Calculated properties

At the r2SCAN level, chalcopyrite ZnSnP2 in I-42d shows a P rms displacement ⟨u²⟩^(1/2) per Cartesian component at 0 K of 4.8 pm, a P rms displacement ⟨u²⟩^(1/2) per Cartesian component at 300 K of 8.6 pm, a Zn rms displacement ⟨u²⟩^(1/2) per Cartesian component at 0 K of 4.7 pm, a Zn rms displacement ⟨u²⟩^(1/2) per Cartesian component at 300 K of 9.9 pm, a Sn rms displacement ⟨u²⟩^(1/2) per Cartesian component at 0 K of 3.7 pm and a Sn rms displacement ⟨u²⟩^(1/2) per Cartesian component at 300 K of 8.5 pm.
According to r2SCAN and HSE06, Gd₃CuSnS₇ (gadolinium copper tin sulfide) in P6₃ has an effective e_33 along the optimum direction of 1.00 C/m², an effective d_33 along the optimum direction of 27.3 pC/N, a max. shear d coefficient of 29.5 pC/N, an abs(d_h) of 8.1 pC/N, a max. longitudinal piezo voltage constant g of 171 mV m/N and a maximum thickness-mode electromechanical coupling coefficient k_t² of 9.8 %.
At the r2SCAN with spin–orbit coupling level, YNbPd₂Sn₂ intermetallic in Pmn2₁ (remark: The undoped crystal's own electrons and holes change the coefficient by 10 μV/K or more up to 10¹⁹ per cm³ at 600 K and up to 10²⁰ at 900 K, and the second set's often at heavier doping and lower temperature too. Those values, of which some even have their sign reversed, hang on the gap, and on giving electrons and holes the same relaxation time. HSE06 gives these bands a gap of 0.54 eV) shows an intrinsic Seebeck coefficient along the c axis at 300 K of -274 uV/K, an intrinsic Seebeck coefficient along the c axis at 600 K of -196 uV/K and an intrinsic Seebeck coefficient along the c axis at 900 K of -152 uV/K.
According to r2SCAN with spin–orbit coupling, p-type conduction in Sr₂P₂S₆ in P2₁/c has a Seebeck coefficient at 900 K and a carrier concentration of 1e+18 cm⁻³ of 769 uV/K, a Seebeck coefficient at 900 K and a carrier concentration of 1e+19 cm⁻³ of 570 uV/K, a Seebeck coefficient at 900 K and a carrier concentration of 1e+20 cm⁻³ of 372 uV/K and a Seebeck coefficient at 900 K and a carrier concentration of 1e+21 cm⁻³ of 175 uV/K.
According to r2SCAN, KCuNpS₃ (potassium copper neptunium sulfide) in Cmcm (remark: without LO-TO splitting) has a maximum zone-center phonon frequency (no LO-TO splitting) of 321 cm^-1.
According to r2SCAN, BaNd₂Sc₂O₇ (barium neodymium scandium oxide) in P4₂/mnm has an rms thermal displacement of O atoms parallel to c at 298 K of 0.086 Å and a root mean square atomic displacement (O, ⊥ c, 298 K) of 0.084 Å.
According to r2SCAN, CaMgGe (calcium magnesium germanide) in Pnma (remark: without LO-TO splitting) has a maximum zone-center phonon frequency (no LO-TO splitting) of 274 cm^-1.
At the r2SCAN level, Na₂PdP₂O₇ in C2/c shows an RMS atomic displacement (P, a axis, 298 K) of 0.086 Å, a √⟨u_b²⟩ of P at 298 K of 0.082 Å, an rms thermal displacement of P atoms parallel to c at 298 K of 0.090 Å, an RMS atomic displacement (O, a axis, 298 K) of 0.106 Å, a √⟨u_b²⟩ of O at 298 K of 0.113 Å and an rms thermal displacement of O atoms parallel to c at 298 K of 0.118 Å.
At the HSE06 with spin–orbit coupling level, p-type conduction in double perovskite Ba₂CaTeO₆ shows a Seebeck coefficient at 900 K and a carrier concentration of 1e+18 cm⁻³ of 854 uV/K, a Seebeck coefficient at 900 K and a carrier concentration of 1e+19 cm⁻³ of 656 uV/K, a Seebeck coefficient at 900 K and a carrier concentration of 1e+20 cm⁻³ of 457 uV/K and a Seebeck coefficient at 900 K and a carrier concentration of 1e+21 cm⁻³ of 259 uV/K.
At the r2SCAN level, Nb₃O₇F in Cm (temp. 300 K) shows a median phonon MFP for thermal transport of 15 nm, a κ-weighted median phonon speed of 3.3 km/s and a median phonon scattering time for heat-carrying modes of 3.7 ps.
At the r2SCAN level, GaTaF₆ (gallium tantalum fluoride) in Fm3̄m shows a calculated minimum direct band gap with spin-orbit coupling of 4.41 eV.
According to r2SCAN with spin–orbit coupling, BaSn₃Te₄ (barium tin telluride) in Cmmm (remark: The undoped crystal's own electrons and holes change the coefficient by 10 μV/K or more up to 10¹⁸ per cm³ at 600 K and up to 10¹⁹ at 900 K, and the second set's often at heavier doping and lower temperature too. Those values, of which some even have their sign reversed, hang on the gap, and on giving electrons and holes the same relaxation time. r2SCAN usually makes a gap too narrow. HSE06 gives these bands a gap of 0.41 eV) has a σ_c/τ (undoped, 300 K) of 0.0057 ×10¹⁸ per Ω m s, a σ_c/τ (undoped, 600 K) of 0.18 ×10¹⁸ per Ω m s and a σ_c/τ (undoped, 900 K) of 0.91 ×10¹⁸ per Ω m s.
At the r2SCAN level, Sr₆BiAl(BO₃)₆ in R3̄ (temp. 600 K) shows a κ_L along a in a single 100 nm grain of 0.99 W/m-K, a b-axis lattice thermal conductivity of a single 100 nm grain of 0.99 W/m-K and a κ_L along c in a single 100 nm grain of 1.2 W/m-K.
According to r2SCAN, Sr₂B₂S₅ in P1 has a n for E ∥ (θ = 59° from z, φ = −25° from x) of 1.799, a n for E ∥ (θ = 88° from z, φ = 66° from x) of 2.020 and a n for E ∥ (θ = 31° from z, φ = 160° from x) of 2.123.
At the r2SCAN with spin–orbit coupling level, holes in LBO (LiB3O5) in Pna21 (remark: The holes are so heavy that they may hop rather than move in bands, which the calculation assumes) shows a maximum S²σ/τ at 300 K of 7.8 ×10¹⁰ W/(m K² s), a maximum S²σ/τ at 600 K of 12 ×10¹⁰ W/(m K² s) and a maximum S²σ/τ at 900 K of 12 ×10¹⁰ W/(m K² s).
At the r2SCAN level, DyMg intermetallic in Pm3̄m shows a ħω_ph at 50% of cumulative ρ(77 K) of 7.7 meV.
At the r2SCAN level, YInV₂O₈ (yttrium indium vanadium oxide) in I4̄m2 shows a frequency of the strongest IR mode of 780 cm^-1, an integrated IR intensity (strongest peak) of 5976 km/mol, an infrared intensity sum of 12114 km/mol and a highest longitudinal-optic (LO) polar mode frequency of 967 cm^-1.
At the r2SCAN level, CaZnO₂ (calcium zinc oxide) in Pna2₁ shows a maximum Pockels coefficient r_max of 1.22 pm/V, a max. electro-optic FOM (n³r) of 8.19 pm/V and a maximum electro-optic figure of merit n³r/ε (ε along the field) of 0.78 pm/V.
At the r2SCAN+U level, MnAuO₃ (manganese gold oxide) in P2₁/m (temp. 600 K) shows a median group velocity of heat-carrying phonons along the direction of highest thermal conductivity of 2.3 km/s and a κ-weighted median phonon lifetime for transport along the most conductive direction of 9.2 ps.
According to r2SCAN+U, gamma-CoV2O6 in P-1 has a convex hull distance ΔE_hull of 0.0 meV atom⁻¹ and a ρ_calc of 4.28 g/cm³.
At the HSE06 level, Lu₂Ti₄O₁₁ (lutetium titanium oxide) in C2/c shows an electronic contribution to the dielectric constant of 4.59, an index of refraction (n) of 2.14, a refractive index anisotropy (Δn) of 0.178, an electronic zero-frequency reflectivity R(0) of 0.132 and an α_el of 25.6 Å³ per formula unit.
At the r2SCAN level, CaPtSn intermetallic in Pnma shows an RMS atomic displacement (Ca, a axis, 298 K) of 0.099 Å, a √⟨u_b²⟩ of Ca at 298 K of 0.100 Å, an rms thermal displacement of Ca atoms parallel to c at 298 K of 0.099 Å, an RMS atomic displacement (Pt, a axis, 298 K) of 0.096 Å, a √⟨u_b²⟩ of Pt at 298 K of 0.088 Å and an rms thermal displacement of Pt atoms parallel to c at 298 K of 0.092 Å.
According to r2SCAN and r2SCAN+rVV10, Cd3BeTe4 in I-42m has a static k value of 10.
At the HSE06 with spin–orbit coupling level, holes in Nb2MoO8 in P1 shows a Seebeck coefficient at 900 K and a carrier concentration of 1e+18 cm⁻³ of 785 uV/K, a Seebeck coefficient at 900 K and a carrier concentration of 1e+19 cm⁻³ of 586 uV/K, a Seebeck coefficient at 900 K and a carrier concentration of 1e+20 cm⁻³ of 389 uV/K and a Seebeck coefficient at 900 K and a carrier concentration of 1e+21 cm⁻³ of 196 uV/K.
At the r2SCAN level, Dy3NiAlS7 in P63 (at 300 K) shows a κ_L along a of 1.4 W/m-K, a lattice thermal conductivity along [010] of 1.4 W/m-K and a LTC along the c-axis of 2.5 W/m-K.
At the r2SCAN level, SrAl₂S₄ (strontium aluminum sulfide) in Cccm (temp. 300 K) shows a median group velocity of heat-carrying phonons along the direction of highest thermal conductivity of 3.0 km/s and a κ-weighted median phonon lifetime for transport along the most conductive direction of 4.3 ps.
At the r2SCAN level, cubic perovskite CsHgF₃ in Pm3̄m shows a mean Cs on-site force constant of 30 N/m, a mean Hg on-site force constant of 155 N/m and a mean F on-site force constant of 50 N/m.
At the r2SCAN with spin–orbit coupling level, conduction-band electrons in Pr₂Ti₂O₅S₂ in I4/mmm (remark: The undoped crystal's own electrons and holes change the coefficient by 10 μV/K or more up to 10¹⁸ per cm³ at 900 K, and the second set's often at heavier doping and lower temperature too. Those values hang on the gap, and on giving electrons and holes the same relaxation time. r2SCAN usually makes a gap too narrow. In the DFT code and without spin-orbit coupling, HSE06 gives these bands a gap of 2.05 eV) shows a Seebeck coefficient at 900 K and a carrier concentration of 1e+18 cm⁻³ of -638 uV/K, a Seebeck coefficient at 900 K and a carrier concentration of 1e+19 cm⁻³ of -474 uV/K, a Seebeck coefficient at 900 K and a carrier concentration of 1e+20 cm⁻³ of -276 uV/K and a Seebeck coefficient at 900 K and a carrier concentration of 1e+21 cm⁻³ of -93 uV/K.
According to r2SCAN+U and HSE06, BaMnSi₃O₉ in P6̄c2 has a highest longitudinal-optic (LO) polar mode frequency of 1114 cm^-1.
At the r2SCAN with spin–orbit coupling level, conduction-band electrons in La₂ZrS₅ (lanthanum zirconium sulfide) in Pnma shows a Seebeck coefficient at 900 K and a carrier concentration of 1e+18 cm⁻³ of -622 uV/K, a Seebeck coefficient at 900 K and a carrier concentration of 1e+19 cm⁻³ of -424 uV/K, a Seebeck coefficient at 900 K and a carrier concentration of 1e+20 cm⁻³ of -233 uV/K and a Seebeck coefficient at 900 K and a carrier concentration of 1e+21 cm⁻³ of -84 uV/K.
According to r2SCAN+rVV10, Mg3CdTe4 in P-4m2 has a specific heat c_v at 298 K of 0.272 J/g·K.
At the HSE06 level, PbFCl-type LaSF shows an electronic contribution to the dielectric constant of 4.94, an index of refraction (n) of 2.22, a refractive index anisotropy (Δn) of 0.220, an electronic zero-frequency reflectivity R(0) of 0.144 and an α_el of 7.77 Å³ per formula unit. Experiment gives it a refractive index of 2.06 (at 589 nm, middle principal value).